Computed values

crystal  space group  theory  volume [Å³ per atom]
S₂ScTl  No. 194  r²SCAN  23